Simulation summary

According to r2SCAN+rVV10, a bilayer of GaSe-type GaInS2 (S-Ga-In-S from the bottom) on PtSe2 in AbC AbbA stacking (sites lettered from the bottom, anions in capitals, strained to a common lattice) (remark: not checked against measurements) has a valence band maximum relative to the vacuum above (at 0.24 of the way from Γ to K) of -6.143 eV, a share of the valence band maximum on layer 1 from the bottom of 74 %, a share of the valence band maximum on layer 2 from the bottom of 26 %, a conduction band minimum relative to the vacuum above (at 0.48 of the way from Γ to M) of -4.652 eV, a share of the conduction band minimum on layer 1 from the bottom of 96 % and a share of the conduction band minimum on layer 2 from the bottom of 4 %.

According to rev-vdW-DF2 with spin-orbit coupling, PtSSe (S-Pt-Se from the top) on SnS2 in the AbC BcA stacking (sites lettered from the bottom, anions in capitals, strained to a common lattice) (remark: not checked against measurements) has a valence band maximum relative to the vacuum above (at 0.41 of the way from Γ to K) of -6.425 eV, a share of the valence band maximum on layer 1 from the bottom of 1 %, a share of the valence band maximum on layer 2 from the bottom of 99 %, a conduction band minimum relative to the vacuum above (at M) of -6.074 eV, a share of the conduction band minimum on layer 1 from the bottom of 96 % and a share of the conduction band minimum on layer 2 from the bottom of 4 %.

At the r2SCAN+rVV10 level, NbOI2-structured NbOI2 in the monolayer limit (at +1% biaxial strain, relaxed from a polar start) (remark: not checked against measurements) shows a valence band maximum relative to the vacuum above (at X) of -5.525 eV and a conduction band minimum relative to the vacuum above (at Y) of -4.331 eV.

At the r2SCAN+rVV10 level, a ZrS2-supported PtSSe layer (Se-Pt-S upward) in AbC AcB registry (sites lettered from the bottom, anions in capitals, strained to a common lattice) (remark: not checked against measurements) shows a valence band maximum relative to the vacuum above (at 0.41 of the way from Γ to K) of -6.667 eV, a share of the valence band maximum on layer 1 from the bottom of 1 %, a share of the valence band maximum on layer 2 from the bottom of 99 %, a conduction band minimum relative to the vacuum above (at M) of -6.043 eV, a share of the conduction band minimum on layer 1 from the bottom of 99 % and a share of the conduction band minimum on layer 2 from the bottom of 1 %.

According to rev-vdW-DF2, the SMoSe/SeMoS bilayer of Janus MoSSe in the AbA BcB configuration (at +2% biaxial strain, sites lettered from the bottom, anions in capitals) (remark: not checked against measurements) has a valence band maximum relative to the vacuum above of -5.959 eV and a conduction band minimum relative to the vacuum above of -4.933 eV.

At the r2SCAN+rVV10 level, a single CuInP2S6-type layer of AgBiP2Se6 (relaxed from a polar start, dipole pointing up) (remark: not checked against measurements) shows a valence band maximum relative to the vacuum above (at 0.44 of the way from Γ to K) of -5.775 eV and a conduction band minimum relative to the vacuum above (at K) of -3.937 eV.

According to rev-vdW-DF2 with spin-orbit coupling, SnSSe (Se-Sn-S from the top) on SnSe2 in the AbC BcA stacking (sites lettered from the bottom, anions in capitals, strained to a common lattice) (remark: not checked against measurements) has a valence band maximum relative to the vacuum above (at Γ) of -5.709 eV, a share of the valence band maximum on layer 1 from the bottom of 100 %, a share of the valence band maximum on layer 2 from the bottom of 0.00 %, a conduction band minimum relative to the vacuum above (at M) of -5.503 eV, a share of the conduction band minimum on layer 1 from the bottom of 24 % and a share of the conduction band minimum on layer 2 from the bottom of 76 %.

At the HSE06 on r2SCAN+rVV10 geometries level, a bilayer of SnSSe (S-Sn-Se from the bottom) on SnS2 in AbC AcB stacking (sites lettered from the bottom, anions in capitals, strained to a common lattice) (remark: not checked against measurements) shows a valence band maximum relative to the vacuum above (at Γ) of -6.450 eV, a share of the valence band maximum on layer 1 from the bottom of 0.00 %, a share of the valence band maximum on layer 2 from the bottom of 100 %, a conduction band minimum relative to the vacuum above (at M) of -4.883 eV, a share of the conduction band minimum on layer 1 from the bottom of 23 % and a share of the conduction band minimum on layer 2 from the bottom of 77 %.

According to r2SCAN+rVV10, a single CuInP2S6-type layer of CuInP2Se6 (at +2% biaxial strain, relaxed from a polar start, dipole pointing up) (remark: not checked against measurements) has a valence band maximum relative to the vacuum above (at K) of -5.746 eV and a conduction band minimum relative to the vacuum above (at Γ) of -4.492 eV.

According to optB86b-vdW, a bilayer of WSiGeN4 (N-Si-N-W-N-Ge-N from the bottom) in AbBcBbA BaAcAaB stacking (sites lettered from the bottom, anions in capitals) (remark: not checked against measurements) has a valence band maximum relative to the vacuum above of -5.670 eV and a conduction band minimum relative to the vacuum above of -4.571 eV.

According to r2SCAN meta-GGA, an α-In2Se3-type monolayer of In2S2Se (S-In-S-In-Se from the bottom) (relaxed from a polar start, fourfold metal below and sixfold above) (remark: not checked against measurements; another form is lower than the polar one) has a valence band maximum relative to the vacuum above of -6.638 eV and a conduction band minimum relative to the vacuum above of -5.718 eV.

According to rev-vdW-DF2 with spin-orbit coupling, PtSSe (S-Pt-Se from the top) on HfS2 in the AbC BcA stacking (sites lettered from the bottom, anions in capitals, strained to a common lattice) (remark: not checked against measurements) has a valence band maximum relative to the vacuum above (at 0.41 of the way from Γ to K) of -6.426 eV, a share of the valence band maximum on layer 1 from the bottom of 0.00 %, a share of the valence band maximum on layer 2 from the bottom of 100 %, a conduction band minimum relative to the vacuum above (at M) of -6.007 eV, a share of the conduction band minimum on layer 1 from the bottom of 99 % and a share of the conduction band minimum on layer 2 from the bottom of 1 %.